Sc3Pb2 (space group R-3m, #166)
functional: r2SCAN
mass per unit volume: 6.800 g/cm3
mean nearest-neighbour (NN) spacing: 3.033 Å
unit cell dimension a: 6.411 Å
c-axis lattice parameter: 22.61 Å
average first-shell bond length around the Pb site: 3.123 Å

CoNiGeSi3 (space group R3m, #160), uniaxial [0001] strain of -0.8%
functional: vdW-DF2
density of electronic states g(E) within roughly 0.2 eV on either side of the Fermi level: 0.278 states/eV per atom
strain energy: 0.373 meV/atom
axial stress under uniaxial loading (tensile positive): -1.069 GPa

ordered Pt4Sn0.5Ge0.5 (space group C2/m, #12)
functional: r2SCAN
formation energy: -0.21 eV/atom

Al3As2N (space group Cmc2_1, #36)
functional: LDA
average volume per atom: 17.2 Å^3/atom

LuCoZn (space group Imma, #74)
functional: r2SCAN
Debye temperature derived from elastic moduli: 303.1 K

YPSe4 (space group P-1, #2), at 0.5 gigapascals
functional: TASK
calculated E_g^dir: 2.154 eV

copper aluminum disulfide (CuAlS2) (space group P6_3/mmc, #194), uniaxial [11-20] strain of +2.4%
functional: GAM
lowest zone-center optical phonon frequency (negative if imaginary): 25.19 cm-1
ε_∞ (isotropic average): 6.059
polarization-averaged long-wavelength refractive index: 2.462
lab value: unstrained CuAlS2 (chalcopyrite, I-42d): refractive index 2.4

GaAsSiSe (space group P3m1)
functional: rev-vdW-DF2
remark: without LO-TO splitting
top zone-centre optical mode: 434 cm-1

CaAuB (space group P-6m2), on the lattice of CaIrB
functional: r2SCAN
out-of-plane (c-axis) ρλ product: 51.56 10⁻¹⁶ Ω m²

NaC2Se2 (space group C2/m, #12)
functional: GW (G0W0 from PBEsol)
calculated E_g^dir: 2.036 eV

Li4IrCu (space group I422, #97)
functional: HSE06
average volume per atom: 15.5 Å^3/atom

Ti2MoAl5 (space group Pmmm, #47)
functional: MACE-MPA-0 (machine-learned potential)
shear modulus (VRH average): 61.07 GPa
Young's modulus E in the Hill approximation: 159.7 GPa
Poisson's ratio from the Hill-averaged bulk and shear moduli: 0.307
polycrystalline longitudinal elastic wave velocity v_l: 7.099 km s⁻¹
v_t (polycrystal): 3.745 km s⁻¹
Debye temperature derived from elastic moduli: 499.2 K